First-principles data

When gaseous V(NEtMe)4 (name: tetrakis(ethylmethylamido)vanadium) is calculated with ωB97X-D3(BJ), the net Hirshfeld charge on the V atom is 0.42 e, the Hirshfeld charge on each ethylmethylamido ligand is -0.11 e, the Hirshfeld ρs(V) is 1.00 and the Hirshfeld spin population on each ethylmethylamido ligand is 0. We ran ωB97M-V//ωB97X-D3(BJ) on the ionizing electron–SiCl2(NiPr2) collision in the gas phase that yields the SiCl2 cation, a neutral NiPr2 fragment and 2 free electrons (remark: not checked against measurements) and found that its thermodynamic threshold (T = 0 K) is 11.67 eV. We ran r2SCAN + SOC on LuSi in Cmcm (remark: not checked against measurements) and found that its electron-phonon coupling strength λ is 0.275, its transport electron-phonon coupling constant λtr along a is 0.291, its transport electron-phonon coupling constant λtr along b is 0.279, its transport electron-phonon coupling constant λtr along c is 0.331 and its logarithmic mean phonon energy, ω_log is 19.6 meV. When a copper-for-silicon substitution (Cu_Si) in alpha-quartz silicon dioxide (net magnetization 2 μB (q = -1), 1 μB (q = -2)) is calculated with r2SCAN (remark: from an extrapolated curve; such barriers missed their lab check, and real ones can be far lower), the classical electron trapping barrier from configuration-coordinate potential energy curves, defect charge -1 before capture is 0.66 eV. We ran PBE0-D3(BJ)//ωB97X-D3(BJ) on the gas-phase dissociative ionization e⁻ + BMe2(NHtBu) → BMe2⁺ + NHtBu + 2 e⁻ (remark: not checked against measurements) and found that its thermodynamic threshold (T = 0 K) is 11.41 eV. We ran RPBE//r2SCAN+rVV10 on hydroxylated monoclinic HfO2(-111), with 2.3 terminal OH and 2.3 bridging OH per nm², after adsorbing 6.1 HCl per nm² (1.31 nm² cell) and found that its shift of the vacuum level from the unmodified surface, relative to the potential deep in the slab is 1.30 eV. We ran r2SCAN+rVV10 on Sr-substituted Pbca ZrO2 (antipolar orthorhombic), Sr/(all cations) = 3.12%, compensating O vacancy site fraction = 1.56% (cell and ions relaxed to zero stress, single Zr31SrO63 SQS cell) (remark: not checked against measurements) and found that its relative energy (polar Pca2_1 phase = 0) is -13.2 meV per formula unit. We ran HSE06-D3//r2SCAN+rVV10 on MeOH adsorbed on bare rutile TiO2(110) (molecular adsorption, coverage 0.87 nm⁻²) (remark: depends on the slab's thickness) and found that its adsorption energy E_ads (negative = exothermic) is -1.32 eV.